Simulation summary

According to ωB97X-D3(BJ), the transition state for the gas-phase protolysis reaction Rh(CH2CHCH2)3 + CH3OH → Rh(CH2CHCH2)2(CH3O) + CH3CHCH2 (along the singlet reaction coordinate) has a H-C distance (forming bond) of 1.34 Å and a H-C Mayer bond order (forming bond) of 0.59.
At the ωB97X-D3(BJ) level, the transition state of the gas-phase protolysis Ir(EtCp)(chd) + N2H4 → Ir(NH2NH)(chd) + EtCpH (singlet path; EtCpH: 1-ethylcyclopentadiene, chd: 1,3-cyclohexadiene) shows a H-C distance (forming bond) of 1.32 Å and a H-C Mayer bond order (forming bond) of 0.57.
According to ωB97X-D3(BJ), the reactant complex of the gas-phase reaction Al(CH3CH(CH3)O)(CH3)2 + HOSiH2OSiH2OH → Al(OSiH2OSiH2OH)(CH3CH(CH3)O)(CH3) + CH4 (singlet; second reactant: a molecular model of a pair of neighbouring silanols; surface modeled: silica) has a H-C distance (bond that the reaction forms) of 3.65 Å and a H-C Mayer bond order (bond that the reaction forms) of 0.00.
According to ωB97X-D3(BJ), the reactant complex of the gas-phase reaction HfCpCl3 + Si(NH2)4 → Hf(NHSi(NH2)3)Cl3 + CpH (singlet; second reactant: a molecular model of an amino group; surface modeled: silicon nitride) has a H-C distance (bond that the reaction forms) of 3.06 Å and a H-C Mayer bond order (bond that the reaction forms) of 0.00.